We ran HSE06 on r²SCAN geometries on an O atom (bonded to 1 Ga and 1 Zn; to 1 In, 1 Ga and 1 Zn without the defect; 2.34 Å from the defect) at interstitial H (charge -1; as a hydroxyl; nearest metals Ga at 2.5 Å, In at 2.8 Å, Zn at 3.1 Å, Ga at 3.2 Å and Zn at 5.4 Å) in low-density amorphous structure of InGaZnO4 at 5.24 grams per cubic centimetre (remark: such values missed their lab check; a learned potential made the glass; it may ionize in a larger cell; metals trap two of the electrons, and in HSE06 such forms are almost never as stable as charge +1; includes a lasting rearrangement of the glass) and found that its oxygen-17 quadrupolar coupling C_Q is 5.16 MHz.